Crystal & Theory & ρ$_{calc}$ [g/cm³] & Signed distance to the hull of all other phases (positive above) [meV per atom] & Crystal binding energy relative to isolated atoms [eV per atom] & measured \\
\hline
pyrochlore yttrium dititanate & r2SCAN & 4.98 & 8 & 7.04 & density = 5030 kg/m³ \\